Relaxed structures from a DFT study of the aqueous equilibrium [Cd(SO4)(H2O)5] ⇌ [Cd(SO4)(OH)(H2O)3]⁻ + H2O + H⁺; ligand, in any protonation state: sulfate

They can include metastable forms and fragments. Learned potentials proposed many of the starting structures.

A dissolved species (1 Cd, 7 H, 8 O and 1 S atoms, charge -1, singlet), relaxed in B3LYP-D4 in a continuum of water:
17
pbc="F F F"
Cd -0.326 0.436 -1.01
O 2.323 -0.695 1.236
S 1.179 -1.639 1.101
O 0.609 -1.49 -0.293
O 0.115 -1.274 2.08
O 1.612 -3.028 1.292
O -0.754 1.473 -2.802
O -1.116 0.903 1.144
O 1.801 1.387 -0.383
O -2.294 -0.953 -1.26
H -3.113 -0.437 -1.197
H -0.064 2.141 -2.932
H 1.679 2.204 0.125
H -0.713 1.708 1.506
H -0.705 0.146 1.647
H 2.11 0.706 0.273
H -2.343 -1.588 -0.526

A dissolved species (1 Cd, 5 H, 7 O and 1 S atoms, charge -1, singlet), relaxed in B3LYP-D4 in a continuum of water:
14
pbc="F F F"
Cd 1.004 -0.097 0.986
O -0.815 1.188 0.933
S -1.785 1.145 -0.235
O -2.871 2.095 0.02
O -2.303 -0.247 -0.35
O -1.033 1.503 -1.469
O 1.459 0.595 -1.19
O 2.526 -0.243 2.405
O -0.316 -1.89 0.336
H 1.64 -0.155 -1.779
H 0.567 0.948 -1.462
H 3.003 -1.069 2.233
H 0.053 -2.356 -0.431
H -1.129 -1.416 0.004

A dissolved species (1 Cd, 7 H, 8 O and 1 S atoms, charge -1, singlet), relaxed in B3LYP-D4 in a continuum of water:
17
pbc="F F F"
Cd 0.93 0.128 0.343
O 0.461 -1.704 -1.011
S -0.913 -1.966 -1.574
O -1.863 -2.112 -0.432
O -1.309 -0.789 -2.401
O -0.887 -3.188 -2.389
O -0.101 1.336 -1.357
O 2.998 -0.173 0.699
O 0.578 2.163 1.61
O -0.906 -0.625 1.557
H -0.63 0.632 -1.831
H -1.384 -1.198 0.893
H -0.75 1.964 -1.004
H 3.317 0.569 1.233
H 1.22 2.841 1.343
H 0.749 2.02 2.555
H -1.513 0.102 1.767

A dissolved species (1 Cd, 7 H, 8 O and 1 S atoms, charge -1, singlet), relaxed in B3LYP-D4 in a continuum of water:
17
pbc="F F F"
Cd -0.393 0.072 -0.928
O 2.363 -1.041 1.214
S 1.292 -2.073 1.086
O 0.638 -1.907 -0.261
O 0.256 -1.841 2.137
O 1.854 -3.425 1.199
O -1.223 2.342 -0.888
O -1.047 -0.505 -2.861
O -1.461 -0.081 1.135
O 1.627 1.029 -0.29
H -1.464 2.638 -1.781
H -1.591 0.213 -3.218
H 1.491 1.824 0.248
H -1.421 0.754 1.627
H -0.879 -0.722 1.637
H 2.01 0.341 0.324
H -2.051 2.383 -0.382

A dissolved species with 12 outer waters (1 Cd, 31 H, 20 O and 1 S atoms, charge -1, singlet), relaxed in B3LYP-D4 in a continuum of water:
53
pbc="F F F"
Cd -0.344 0.228 -0.734
O 2.428 0.043 1.684
S 1.611 -1.2 1.657
O 1.038 -1.37 0.289
O 0.475 -1.085 2.627
O 2.442 -2.372 1.987
O -1.32 1.983 -1.888
O -0.796 -1.307 -2.221
O -1.581 0.201 1.183
O 1.455 1.618 -0.359
H -0.739 2.026 -2.691
H -1.504 -0.96 -2.784
H 1.154 2.431 0.118
H -1.656 1.107 1.592
H -1.003 -0.295 1.804
H 1.969 1.121 0.321
H -2.194 1.623 -2.193
O -2.169 -2.836 -0.599
H -2.356 -3.689 -1.019
H -1.592 -2.323 -1.255
O -0.129 1.014 4.325
H -0.308 0.703 5.225
H 0.099 0.213 3.797
O -3.706 0.871 -2.551
H -3.897 0.148 -1.9
H -3.682 0.434 -3.415
O -4.243 -1.041 -0.671
H -3.545 -1.743 -0.629
H -5.067 -1.514 -0.858
O 0.477 1.866 -3.949
H 1.22 2.462 -3.767
H 0.854 0.954 -3.861
O -1.601 2.548 2.489
H -0.876 3.052 2.056
H -1.166 2.114 3.255
O 1.361 -0.725 -3.585
H 0.53 -1.052 -3.109
H 1.439 -1.259 -4.389
O 3.678 -0.799 -1.992
H 3.672 -1.601 -1.427
H 2.848 -0.835 -2.516
O 3.798 -3.098 -0.332
H 4.722 -3.276 -0.1
H 3.359 -2.885 0.524
O -1.388 -3.212 2.079
H -1.61 -3.047 1.136
H -0.746 -2.512 2.311
O 2.079 2.313 3.229
H 1.343 2.009 3.804
H 2.278 1.505 2.703
O 0.691 3.626 1.322
H 0.932 4.56 1.223
H 1.263 3.265 2.054

A dissolved species with 12 outer waters (1 Cd, 33 H, 21 O and 1 S atoms, charge -1, singlet), relaxed in B3LYP-D4 in a continuum of water:
56
pbc="F F F"
Cd -0.495 0.72 0.074
O 2.443 -1.167 1.161
S 1.215 -1.575 1.918
O 0.04 -1.401 1.004
O 1.037 -0.683 3.091
O 1.321 -2.98 2.339
O -1.013 2.999 -0.504
O -0.143 0.256 -2.054
O -0.906 1.175 2.328
O 1.796 1.393 0.285
H -0.41 3.09 -1.285
H 0.568 -0.408 -2.072
H 1.987 2.076 0.971
H -0.679 2.132 2.439
H -0.215 0.649 2.786
H 2.229 0.572 0.604
H -1.919 2.974 -0.907
O -2.761 -0.036 0.004
H -3.357 0.622 0.394
H -2.924 0.006 -0.975
O 2.261 -1.498 -1.642
H 2.344 -1.406 -0.668
H 2.981 -0.955 -1.996
O 2.982 1.125 3.895
H 2.254 0.502 3.667
H 3.756 0.715 3.448
O 0.603 2.676 -2.684
H 0.36 1.701 -2.534
H 0.189 2.92 -3.525
O 2.345 3.194 2.294
H 3.111 3.777 2.183
H 2.62 2.493 2.948
O -0.338 3.833 2.105
H 0.639 3.733 2.166
H -0.548 3.705 1.155
O 0.788 -5.109 0.653
H 0.223 -5.719 1.151
H 0.99 -4.378 1.283
O -0.615 -3.278 -0.927
H -0.19 -4.049 -0.489
H -0.417 -2.545 -0.303
O -3.599 -2.16 -3.765
H -4.546 -2.137 -3.967
H -3.522 -2.711 -2.943
O -3.414 2.702 -1.789
H -3.531 3.34 -2.509
H -3.236 1.838 -2.232
O 4.791 -0.368 2.366
H 3.992 -0.709 1.899
H 5.281 0.127 1.692
O -3.256 -3.537 -1.435
H -2.287 -3.475 -1.216
H -3.442 -4.486 -1.495
O -2.683 0.21 -2.68
H -3.015 -0.6 -3.134
H -1.686 0.114 -2.57
